Calculated properties

Formula  Theory  Distance between the newly bonded Si and S atoms in the first product [Å]  BO_Mayer(Si–S) of the new bond in product 1  Hirshfeld atomic charge of silicon in product 1 [e]  new H-H bond length (product 2) [Å]  Mayer bond order of the new H-H bond in the second product
the gas-phase protolysis SiH3N(CH3)2 + CH3SH → SiH2(N(CH3)2)(SCH3) + H2  ωB97X-D3(BJ)  2.13  1.14  0.32  0.76  1.00